DFT results

Compound, Symmetry, Functional, net magnetic moment μ [μ_B/atom]
Rb3NbTe4, No. 114, r2SCAN+rVV10, 0.00
LiTl2GaF6, Fm-3m, r2SCAN meta-GGA, 0.00
Mg2ZnAs2, No. 137, HSE06 hybrid DFT, 0.00
potassium carbodiimide (K2CN2), No. 12, r2SCAN+rVV10, 0.00